## 2H-GaSb
rev-vdW-DF2 results
volume: 30 Å³/atom

## tetragonal Ba2MoO5 (space group I4mm)
r2SCAN results
volume: 18 Å³/atom

## Cr3C2 (space group Cmcm), +2.4% uniaxial strain along [010], other dimensions held
MACE-MPA-0 (machine-learned potential) results
energy relative to the unstrained cell: 6.162 meV/atom
uniaxial stress, positive in tension: 9.268 GPa

## β-MoB, -0.5% (100) biaxial strain
rSCAN results
density of states within about 0.2 eV of the Fermi level: 0.430 states/eV per atom
mean Fermi velocity: 5.922 10⁵ m/s